First-principles data

Formula, Symmetry, System, Method, Remark, Result
Zr-In-Al compound ZrIn₂Al, I4/mmm, "Al-site Si (SiAl), on 1 of 9 sublattice sites", hybrid DFT (HSE06), -, DOS within ~0.4 eV of EF 0.235 states/eV per atom
Hf-Ag-Zn compound HfAgZn₁₄, Amm2, "neutral Ag-on-Zn antisite defect (AgZn) (next to 11 Zn), cell size N_atoms = 32", DFT (r2SCAN), -, DOS within ~0.4 eV of EF 0.279 states/eV per atom
Y₄Si₃ (yttrium silicide), I4̄3d, "neutral O interstitial defect (Oᵢ), cell size N_atoms = 28", HSEsol, "doubtful: the average over energy may be far from the value at the Fermi level itself, and can even change the other way", DOS within ~0.4 eV of EF 0.266 states/eV per atom
Sc-Pt-Au-Ag compound Sc₄Pt₂AuAg, R3̄m, -, DFT (r2SCAN), -, DOS within ~0.4 eV of EF 0.658 states/eV per atom
Co-Pd compound Co₇Pd, P6̄m2, -, DFT (r2SCAN), -, DOS within ~0.4 eV of EF 0.776 states/eV per atom; spin polarization near the Fermi level -68.22 %; maximum spin magnetic moment on a single atom 1.965 μB
CaRh3Sn2, P6mm, -, r2SCAN+rVV10+SOC, -, DOS within ~0.4 eV of EF 0.488 states/eV per atom
Zr₄SnS₈ (zirconium tin sulfide), R3̄m, "neutral native Zr interstitial (Zrᵢ), cell size N_atoms = 26", DFT (r2SCAN), -, DOS within ~0.4 eV of EF 0.459 states/eV per atom
TiCoSi (titanium cobalt silicide), P6̄2m, -, hybrid DFT (HSE06), "doubtful: the average over energy may be far from the value at the Fermi level itself, and can even change the other way", DOS within ~0.4 eV of EF 0.334 states/eV per atom